Computed values

Q: What does r²SCAN+D3(BJ) give for Zr2SSeTe2 (P3m1) (on the lattice of Mo2SSeTe2)?
A: The lowest optical phonon at the zone centre (negative if imaginary) is 32.18 cm⁻¹.

Q: What does DFT-PBEsol give for CaRhPtO6 (P312)?
A: The lowest optical phonon at the zone centre (negative if imaginary) is 154.0 cm⁻¹.

Task: estimate the DFT-PBEsol result for La3AuS6 (P-1, no. 2) ((001) in-plane biaxial strain of -3.6%, no out-of-plane cell relaxation).
Answer: lowest optical phonon at the zone centre (negative if imaginary) 41.18 cm⁻¹

Task: estimate the HISS+SOC result for Cu3Au-type Pt3Sn.
Answer: lowest optical phonon at the zone centre (negative if imaginary) 99.95 cm⁻¹

Task: estimate the DFT-PBEsol result for SnSi3 (P-3m1).
Answer: lowest optical phonon at the zone centre (negative if imaginary) 45.55 cm⁻¹, mean lattice thermal conductivity at 300 K 40.30 W/(m K), lattice thermal conductivity across the c axis at 300 K 46.71 W/(m K), lattice thermal conductivity along the c axis at 300 K 27.48 W/(m K) and mean lattice thermal conductivity at 300 K with a single isotope of each element 44.72 W/(m K)

Q: What does MACE-MPA-0 (machine-learned potential) give for Nb5Ag (Cmmm, no. 65) (cell parameters taken from Nb5Cu)?
A: The lowest optical phonon at the zone centre (negative if imaginary) is 82.91 cm⁻¹.

Task: estimate the DFT-PBEsol result for Pb3CdSeTe3 (Amm2, no. 38).
Answer: lowest optical phonon at the zone centre (negative if imaginary) 28.31 cm⁻¹

Q: What does PET-OMAD-S (machine-learned potential) give for Pd3B2 (R-3c)?
A: The lowest optical phonon at the zone centre (negative if imaginary) is 82.55 cm⁻¹.

Q: What does DFT-r2SCAN give for Sr2Pt2GaGe (P4mm)?
A: The lowest optical phonon at the zone centre (negative if imaginary) is 10.77 cm⁻¹.

Task: estimate the MACE-MPA-0 (machine-learned potential) result for Fe3Zn (P-6m2, no. 187).
Answer: lowest optical phonon at the zone centre (negative if imaginary) 38.04 cm⁻¹

Task: estimate the DFT-PBEsol result for Cu2ZnGeSe3Te (Cm) (on the lattice of Cu2CdGeSe3Te).
Answer: lowest optical phonon at the zone centre (negative if imaginary) 60.68 cm⁻¹

Task: estimate the DFT-PBEsol result for RbMgSbI6 (P312).
Answer: lowest optical phonon at the zone centre (negative if imaginary) 21.21 cm⁻¹, mean electronic relative permittivity 4.373, long-wavelength refractive index (mean over directions) 2.091 and birefringence (extraordinary less ordinary index) -0.319

Q: What does DFT-r2SCAN give for Ca2O2Cl3 (C2/m, no. 12) (ε_[100] = -1%, uniaxial)?
A: The lowest optical phonon at the zone centre (negative if imaginary) is 94.71 cm⁻¹.

Q: What does DFT-r2SCAN give for InAl3PAs3 (Pmm2, no. 25) (-3% strain along the [010] axis, no transverse cell relaxation)?
A: The lowest optical phonon at the zone centre (negative if imaginary) is 58.82 cm⁻¹, the mean electronic relative permittivity is 8.591 and the long-wavelength refractive index (mean over directions) is 2.931.

Q: What does DFT-PBEsol give for LaTa2Ir2 (I4/mmm, no. 139)?
A: The lowest optical phonon at the zone centre (negative if imaginary) is 99.22 cm⁻¹, the resistivity from phonons at 300 K (in the basal plane) is 13.41 μΩ cm, the resistivity from phonons at 300 K (along c) is 25.85 μΩ cm, the electron-phonon coupling constant λ is 0.300 and the electrons' mean free path at 300 K is 8.475 nm.

Task: estimate the PET-MAD-S 1.6 (machine-learned potential) result for Ba2Zn4AlGaGe2 (Amm2, no. 38).
Answer: lowest optical phonon at the zone centre (negative if imaginary) 44.66 cm⁻¹

Task: estimate the r²SCAN+D3(BJ) result for Ba2TlIO6 (R-3, no. 148).
Answer: lowest optical phonon at the zone centre (negative if imaginary) 64.35 cm⁻¹, mean electronic relative permittivity 4.380, long-wavelength refractive index (mean over directions) 2.093 and birefringence (extraordinary less ordinary index) -0.059

Q: What does DFT-HSE06 give for Pd2In3 (P-3m1, no. 164) (ε_[11-20] = +2%, uniaxial)?
A: The lowest optical phonon at the zone centre (negative if imaginary) is 84.50 cm⁻¹.

Task: estimate the DFT-r2SCAN result for Pb2O3 (P2_1/c, no. 14) (ε_[100] = +1%, uniaxial).
Answer: lowest optical phonon at the zone centre (negative if imaginary) 39.96 cm⁻¹, mean electronic relative permittivity 6.515 and long-wavelength refractive index (mean over directions) 2.553

Task: estimate the DFT-PBEsol result for ScRhZn4 (F-43m, no. 216) (ε_[001] = +2.4%, uniaxial).
Answer: lowest optical phonon at the zone centre (negative if imaginary) 89.36 cm⁻¹

Q: What does DFT-PBEsol give for Ga3AlAs2Sb2 (P3m1, no. 156)?
A: The lowest optical phonon at the zone centre (negative if imaginary) is 35.64 cm⁻¹.

Q: What does vdW-DF-cx give for WSe3 (Pm-3m, no. 221) (remark: doubtful)?
A: The lowest optical phonon at the zone centre (negative if imaginary) is -68.14 cm⁻¹.

Q: What does DFT-r2SCAN give for Pb3ZnSTe3 (R3m, no. 160)?
A: The lowest optical phonon at the zone centre (negative if imaginary) is -35.19 cm⁻¹.

Task: estimate the PET-MAD-S 1.6 (machine-learned potential) result for SrMgAl3 (I-4m2).
Answer: lowest optical phonon at the zone centre (negative if imaginary) 124.5 cm⁻¹